First-principles data

Formula	Space group	Theory	Atomic volume [Å3/atom]
CsI$_6$RbSn$_2$	P4/mmm, #123	DFT-LDA	44.8